First-principles data

PET-OMAD-S (machine-learned potential) run on MoP₂ in Cmc2₁, +1.5% [100] uniaxial strain finished: atomic volume = 14.5 A^3/atom
PET-OMat-S (machine-learned potential) run on Cd6S5Se in P31m finished: atomic volume = 26.8 A^3/atom
PET-OMAD-S (machine-learned potential) run on Cs₂H₂SSe in P1̄, P1̄ configuration, 0% heteroatomic pairs (remark: doubtful: a label or description may not fit the structure that was computed) finished: atomic volume = 30.8 A^3/atom
PET-OMat-S (machine-learned potential) run on Cr₂MoVN₄ in P3m1, P3m1 configuration, 4% heteroatomic pairs finished: atomic volume = 8.9 A^3/atom
rev-vdW-DF2 run on Cd₃Se₂Te in P3̄m1 finished: atomic volume = 24.8 A^3/atom
r2SCAN run on WMoIrCu in Pmm2, -1% [010] uniaxial strain finished: atomic volume = 14.3 A^3/atom
r2SCAN run on Cs2Rb2HgSb2 in R-3m, -2% biaxial strain in the (0001) plane finished: atomic volume = 51.3 A^3/atom
r2SCAN run on ScSiGeTaO₈ in I4̄m2, (001) in-plane biaxial strain of +2.4% finished: atomic volume = 11.2 A^3/atom
r2SCAN run on PbZn₆Te₇ in R3m finished: atomic volume = 30.7 A^3/atom
PBEsol run on La₅Zn₃ in P6₃/mcm finished: atomic volume = 28.3 A^3/atom
PET-OMat-S (machine-learned potential) run on Ag7Sn2 in P-3m1 finished: atomic volume = 19.4 A^3/atom
HSE06 run on Ti₆IrBi in Pm3̄, at 1.5 GPa finished: atomic volume = 16.6 A^3/atom
vdW-DF3-opt1 run on TcPt₃O₆ in Cmmm, (010) in-plane biaxial strain of +1.5% finished: atomic volume = 11.5 A^3/atom
HSE06 run on ErAuCu₄ in F4̄3m (remark: doubtful) finished: atomic volume = 15.0 A^3/atom
rVV10 run on C₂N₄O₄Te₃ in C2/c, +2.4% [010] uniaxial strain finished: atomic volume = 17.6 A^3/atom
rVV10 run on CrIrTe in Cmcm finished: atomic volume = 20.9 A^3/atom